Calculated properties

We ran HSE06 on a 2D slab of Mo4TeSe2S5 (remark: doubtful) and found that its valence band maximum below the vacuum level is 5.78 eV.

When the (110) face of monoclinic TiGeO4 in C2/m (slab thickness = 10.5 Å) is calculated with r2SCAN+D3(BJ), the valence band maximum below the vacuum level is 7.82 eV.

We ran HSE06 on the (100) face of orthorhombic Ag2GeS3 in Imm2 (slab thickness = 5.7 Å) and found that its valence band maximum below the vacuum level is 6.03 eV.

When the (100) face of tetragonal InAl4PSb4 in I-4 (slab thickness = 9.6 Å) is calculated with PBEsol, the valence band maximum below the vacuum level is 4.96 eV.

When the (11-20) face of rhombohedral SrMgSe2 in R-3m (slab thickness = 10.3 Å) is calculated with HSE06, the valence band maximum below the vacuum level is 4.74 eV.

When the (001) surface of CaBi2O4 in C2/m (6.1 Å film) is calculated with LDA, the valence band maximum below the vacuum level is 5.77 eV.

When the (0001) surface of La2O3 in R-3c (7.7 Å film) is calculated with r2SCAN+D4, the valence band maximum below the vacuum level is 3.45 eV.

When the (11-20) face of trigonal CsGaBiH in P3m1 (slab thickness = 13.6 Å) is calculated with HISS, the valence band maximum below the vacuum level is 4.06 eV.